DFT results

DFT (PBE) run on CuK2As [Cmcm], at 3 GPa finished: effective mass of electrons = 0.37 mₑ